{"formula": "Rh3Au2Bi8 intermetallic", "sg": "Cmmm, no. 65", "case": "197Au Mössbauer spectrum", "xc": "r²SCAN+rVV10", "Mössbauer quadrupole splitting of gold [mm/s]": 0.38, "main component Vzz of the EFG tensor at Au [×10²¹ V/m²]": 3.54, "gold electric field gradient (EFG) asymmetry parameter": 0.20}
{"formula": "Mg6IrAg5 intermetallic", "sg": "Immm, no. 71", "case": "193Ir Mössbauer spectrum", "xc": "r²SCAN", "Mössbauer quadrupole splitting of iridium [mm/s]": 0.42, "main component Vzz of the EFG tensor at Ir [×10²¹ V/m²]": 2.66, "iridium electric field gradient (EFG) asymmetry parameter": 0.30}
{"formula": "Ba2Pt3RhO12 (barium platinum rhodium oxide)", "sg": "R-3m, no. 166", "xc": "r²SCAN", "spin-wave stiffness constant D [meV Å²]": 186, "magnetic exchange stiffness (Aex) [pJ/m]": 1.5}
{"formula": "amorphous Ti0.9Sm0.1O1.19N0.51 on monolayer MoS2", "xc": "r²SCAN with hybrid band edges", "remark": "a learned potential made the glass; this method failed its lab check; 4f levels left out", "CBO (insulator − the semiconductor) [eV]": 0.502}
{"formula": "Ni8Ru", "sg": "I4/mmm", "xc": "r²SCAN + spin-orbit coupling", "magnetocrystalline anisotropy K [MJ/m³]": 0.34, "magnetocrystalline anisotropy energy [meV per magnetic atom]": 0.023, "anisotropy field Ba [T]": 0.93, "magnetic hardness parameter κ": 0.71, "theoretical maximum energy product [kJ/m³]": 171}
{"formula": "BaSiSe3", "sg": "C2/m", "xc": "r²SCAN+rVV10 and r²SCAN", "electron polaron effective mass [m_e]": 2.1}
{"formula": "NbNiIrGa intermetallic", "sg": "I-4m2, no. 119", "xc": "r²SCAN + spin-orbit coupling", "m_orb(Nb) for M ∥ c [μB]": 0.011, "m_orb(Ni) for M ∥ c [μB]": 0.032, "m_orb(Ir) for M ∥ c [μB]": 0.029, "m_orb(Ir) for M ∥ a [μB]": 0.002}
{"formula": "PtTe2 deposited on AlGaSb2(001)", "xc": "r²SCAN", "interfacial energy σ [J m⁻²]": 0.32}
{"formula": "FePd3", "sg": "R-3m", "xc": "r²SCAN + spin-orbit coupling", "m_orb(Fe) for M ∥ c [μB]": 0.065, "m_orb(Fe) for M ∥ a [μB]": 0.049}
{"formula": "Pb2NbO2(SeO3)2Cl", "sg": "P21, no. 4", "case": "Pb_Nb defect, at the allowed chemical potentials that minimize its formation energy", "xc": "r²SCAN with HSE06 band edges", "remark": "further charges may be stable", "midgap formation energy [eV]": 2.41}
{"formula": "berlinite-structured AlPO4(10−12) covered by Rh(001)", "xc": "r²SCAN+rVV10 with HSE06 band edges", "n-SBH [eV]": 3.45}
{"formula": "ZnSiP", "sg": "Cm, no. 8", "xc": "r²SCAN+rVV10", "vibrational free energy at 298 K [meV per atom]": 6}
{"formula": "chalcopyrite ZnSiAs2", "sg": "I-42d, no. 122", "case": "Al_Zn defect, at the allowed chemical potentials that minimize its formation energy", "xc": "r²SCAN with HSE06 band edges", "remark": "further charges may be stable", "formation energy at the VBM for charge state -1 [eV]": 3.28}
{"formula": "NaIrIO6", "sg": "P312, no. 149", "xc": "r²SCAN", "absolute value of the nuclear quadrupole coupling constant of iridium [MHz]": 514, "frequency of the uppermost Ir NQR line [MHz]": 261, "iodine electric field gradient (EFG) asymmetry parameter": 0.07}
{"formula": "Ba5Ta2O9(O2)", "sg": "C2/c, no. 15", "case": "electrons", "xc": "HSE06 + spin-orbit coupling", "thermoelectric power (TEP) at 300 K with doping of 1e+18 per cubic centimetre [uV/K]": -590, "thermoelectric power (TEP) at 300 K with doping of 1e+19 per cubic centimetre [uV/K]": -391, "thermoelectric power (TEP) at 300 K with doping of 1e+20 per cubic centimetre [uV/K]": -194, "thermoelectric power (TEP) at 300 K with doping of 1e+21 per cubic centimetre [uV/K]": -50}
{"formula": "Mg2SiO4", "sg": "Cmc21, no. 36", "case": "Mg_i defect, at the allowed chemical potentials that minimize its formation energy", "xc": "r²SCAN with HSE06 band edges", "remark": "further charges may be stable", "midgap formation energy [eV]": 3.93}
{"formula": "Mn3RhAl4", "sg": "P2/m", "xc": "r²SCAN + spin-orbit coupling", "Rh orbital moment for magnetization along [1 0 0.41] [μB]": 0.003}
{"formula": "La3Sc4Ga4 intermetallic", "sg": "Immm, no. 71", "xc": "r²SCAN", "TC [K]": 118, "mean-field ordering temperature [K]": 199, "Weiss constant θ [K]": 199, "bandwidth of spin-wave excitations [meV]": 308}
{"formula": "VMn4Co10Ge5", "sg": "R-3m", "xc": "r²SCAN + spin-orbit coupling", "magnetocrystalline anisotropy K [MJ/m³]": -0.084, "magnetocrystalline anisotropy energy [meV per magnetic atom]": -0.0086}
{"formula": "Sr2IrTaO6 (strontium iridium tantalum oxide)", "sg": "C2/m, no. 12", "case": "193Ir Mössbauer spectrum", "xc": "r²SCAN", "Mössbauer quadrupole splitting of iridium [mm/s]": -0.10, "main component Vzz of the EFG tensor at Ir [×10²¹ V/m²]": -0.67, "iridium electric field gradient (EFG) asymmetry parameter": 0.10}
{"formula": "ZnGa2S4 (zinc gallium sulfide)", "sg": "P-42m, no. 111", "case": "Ga_i defect, at the allowed chemical potentials that minimize its formation energy", "xc": "r²SCAN with HSE06 band edges", "remark": "further charges may be stable", "formation energy at the VBM for charge state +3 [eV]": -3.60}
{"formula": "Zn3BeO4 (zinc beryllium oxide)", "sg": "Pmn21, no. 31", "case": "Be_i defect, at the allowed chemical potentials that minimize its formation energy", "xc": "r²SCAN with HSE06 band edges", "remark": "further charges may be stable", "formation energy at the VBM for charge state +1 [eV]": 0.96}
{"formula": "Bi4As2S3", "sg": "P-3m1, no. 164", "case": "holes", "xc": "r²SCAN + spin-orbit coupling", "remark": "The undoped crystal's own electrons and holes change the coefficient by 10 μV/K or more up to 10¹⁹ per cm³ at 300 K, up to 10²⁰ at 600 K and up to 10²⁰ at 900 K, and the second set's often at heavier doping and lower temperature too. Those values hang on the gap, and on giving electrons and holes the same relaxation time. r2SCAN usually makes a gap too narrow. HSE06 gives these bands a gap of 0.10 eV", "thermoelectric power (TEP) at 600 K with doping of 1e+18 per cubic centimetre [uV/K]": 48}
{"formula": "glassy Si-N-O (40 at.% N and 20 at.% O, balance Si)", "case": "F_N defect, average over sites", "xc": "HSE06", "remark": "this method missed its lab check in oxides; a learned potential made the glass", "vertical charge transition level above the VBM, charge +1 to 0 [eV]": 3.83, "E_CBM − ε_vert(+1→0) [eV]": 0.87}
{"formula": "Ge4TeSe3", "sg": "R3m", "xc": "r²SCAN+rVV10", "Ge RMS displacement per axis at 298 K [Å]": 0.119, "Te RMS displacement per axis at 298 K [Å]": 0.098, "Se RMS displacement per axis at 298 K [Å]": 0.118}
{"formula": "AlV3O9 (aluminum vanadium oxide)", "sg": "C2/c, no. 15", "case": "H_i defect, at the allowed chemical potentials that minimize its formation energy", "xc": "r²SCAN with HSE06 band edges", "formation energy at the VBM for charge state -1 [eV]": 4.09}
{"formula": "CuRhO2(10-14) (R-3m)/LaAlO3(110) (Pm-3m)", "xc": "r²SCAN+rVV10", "work of interfacial separation [J m⁻²]": 2.02, "interfacial dipole shift [eV]": 1.05}
{"formula": "CaLa2Ir intermetallic", "sg": "R-3m, no. 166", "xc": "r²SCAN", "main component Vzz of the EFG tensor at La [×10²¹ V/m²]": 0.16, "lanthanum electric field gradient (EFG) asymmetry parameter": 0.00}
{"formula": "Au2TiSn intermetallic", "sg": "P4/mmm, no. 123", "case": "197Au Mössbauer spectrum", "xc": "r²SCAN", "Mössbauer quadrupole splitting of gold [mm/s]": 0.69, "main component Vzz of the EFG tensor at Au [×10²¹ V/m²]": 6.05, "gold electric field gradient (EFG) asymmetry parameter": 0.65}
{"formula": "CaIrIn4", "sg": "Pmma", "case": "electrons", "xc": "r²SCAN + spin-orbit coupling", "remark": "The undoped crystal's own electrons and holes change the coefficient by 10 μV/K or more up to 10²¹ per cm³ at 300 K, up to 10²¹ at 600 K and up to 10²¹ at 900 K, and the second set's often at heavier doping and lower temperature too. Those values, of which some even have their sign reversed, hang on the overlap, and on giving electrons and holes the same relaxation time. HSE06 gives these bands no gap", "thermoelectric power (TEP) at 900 K with doping of 1e+18 per cubic centimetre [uV/K]": 5, "thermoelectric power (TEP) at 900 K with doping of 1e+19 per cubic centimetre [uV/K]": 5, "thermoelectric power (TEP) at 900 K with doping of 1e+20 per cubic centimetre [uV/K]": 5, "thermoelectric power (TEP) at 900 K with doping of 1e+21 per cubic centimetre [uV/K]": 8}
{"formula": "ordered In1.5Ga0.5O3", "sg": "R-3, no. 148", "case": "Ga_i defect, at the allowed chemical potentials that minimize its formation energy", "xc": "r²SCAN with HSE06 band edges", "remark": "further charges may be stable", "midgap formation energy [eV]": -0.97}
{"formula": "Dy(HCO2)3", "sg": "R3m, no. 160", "xc": "r²SCAN", "rms thermal displacement of O atoms parallel to c at 298 K [Å]": 0.095, "root mean square atomic displacement (O, ⊥ c, 298 K) [Å]": 0.110}